trigonal NiTiWO6 in P-31c was studied in r2SCAN+U, where its per-atom electron population of the occupied Ni(3d) states equals 8.1, its band center ε_3d − E_VBM of occupied Ni states equals -2.48 eV, its per-atom electron population of the occupied Ti(3d) states equals 1.9, its band center ε_3d − E_VBM of occupied Ti states equals -3.33 eV, its per-atom electron population of the occupied W(5d) states equals 2.9 and its band center ε_5d − E_VBM of occupied W states equals -4.44 eV.